formula  space group  case  functional  remark  defect formation energy [eV]
YPd5Te  P4/mmm  neutral yttrium self-interstitial, 28 atoms per supercell, pure elements as reference  PBEsol  -  -0.69
Pd2AgZn  Fm-3m  neutral Pd-on-Ag antisite, 32-atom cell, from the pure elements  LDA  doubtful: it includes the strain energy of another functional's geometry  0.18
Ga3Al3N5P  Pm  neutral nitrogen vacancy (site 5 of 5), 24 atoms per supercell, pure elements as reference  BEEF-vdW  -  3.68
Au2AgTe4  C2/c  neutral N interstitial, 28-atom cell, from the pure elements  optPBE-vdW  doubtful: it includes the strain energy of another functional's geometry  2.19
SrB2MnO6  R-3  neutral manganese antisite on the strontium site, 40 atoms per supercell, pure elements as reference  r2SCAN  -  4.33
Y3GeTe2  P-3m1  neutral tellurium antisite on the germanium site, 24 atoms per supercell, pure elements as reference  HSE06  doubtful: it includes the strain energy of another functional's geometry  -0.80
Sr2Ir3AgSn4  P-4m2  neutral silver antisite on the tin site (site 1 of 3), 30 atoms per supercell, pure elements as reference  PET-OMAD-S (machine-learned potential)  -  1.64
ZnGa2SnN4  I-4  neutral tin antisite on the zinc site, 40 atoms per supercell, pure elements as reference  SevenNet-0 (machine-learned potential)  -  1.00
BaZn2GaP  I4mm  neutral gallium antisite on the zinc site, 25 atoms per supercell, pure elements as reference  HSE06  doubtful: it includes the strain energy of another functional's geometry  0.21
Hf3RhCo2Al3  P31m  neutral hafnium vacancy, 27 atoms per supercell, pure elements as reference  HSE06  doubtful: it includes the strain energy of another functional's geometry  3.85
VNbO4  Pmma  neutral oxygen self-interstitial, 24 atoms per supercell, pure elements as reference  PBEsol  -  -1.64
GaBAsSb  Pmm2  neutral arsenic vacancy, 32 atoms per supercell, pure elements as reference  PET-MAD-S 1.6 (machine-learned potential)  doubtful: a label or description may not fit the structure that was computed  1.29
Cu2ZrSSeTe  P-1  neutral copper antisite on the sulfur site, 24 atoms per supercell, pure elements as reference  MACE-MPA-0 (machine-learned potential)  -  3.53
Nb3Mo5CN7  Pm  neutral niobium antisite on the molybdenum site (site 1 of 5), 32 atoms per supercell, pure elements as reference  r2SCAN  -  -1.46
Ta6Nb5  C2/m  neutral Nb-on-Ta antisite (site 1 of 3), 33-atom cell, Ta-rich  r2SCAN+SOC  doubtful: it includes the strain energy of another functional's geometry  -0.01
CrPd14Te  P4/mmm  neutral Pd vacancy (site 1 of 5), 32-atom cell, from the pure elements  OFR2  doubtful: it includes the strain energy of another functional's geometry  1.52